Calculated properties

SrSeF6 in C2/m, #12 by PET-MAD-S 1.6 (machine-learned potential) (remark: doubtful: it relaxed to a cell whose proportions differ from the given one's by over 8%) → formation enthalpy -2.62 eV atom⁻¹
ordered Na0.5Li0.5ZnI3 in Cm, #8 by PBEsol+D3 → calculated lowest direct band-gap energy E_dir 2.409 eV
Fr5CuO2S in P4/mmm by r2SCAN → electron band mass 0.44 m_0
NbB2 in P63/mmc, #194 by r²SCAN-L → density of states N(E) averaged over approximately EF ± 0.4 eV 0.128 states/eV per atom